crystal, symmetry, system, theory, remark, result
cuprostibite (Cu₂Sb), -, -, r2SCAN, -, density of electronic states g(E) within roughly 0.4 eV on either side of the Fermi level 0.274 states/eV per atom
In3Al3SbP2As3, P31m, "Sn substituting for Al, 1 in 9", PBE, doubtful: it includes the strain energy of another functional's geometry, energy of substitution 1.28 eV
hexagonal ordered W₀.₅Mo₀.₅N, P6₃/mmc, "substitutional C on the N site, 1 in every 16 substituted", PBEsol, -, density of electronic states g(E) within roughly 0.4 eV on either side of the Fermi level 0.389 states/eV per atom
triclinic In₄NPAs₂, P1, "substitutional S on the N site, 1 in every 4 substituted", PBE, -, lattice constant a 4.206 Å; lattice parameter b 7.230 Å; cell length c 7.221 Å; avg. dopant–NN distance (4 neighbors) 2.723 Å; per-atom volume change ΔV/V0 3.525 %